Computed values

When a (110)-oriented LiSrO surface (P4/nmm) is calculated with r²SCAN, the surface energy is 0.51 J/m^2.